Q: What does PBE give for Nb3Cr3Ga2 [Pmm2]?
A: The net magnetic moment is 0.05 μB per atom.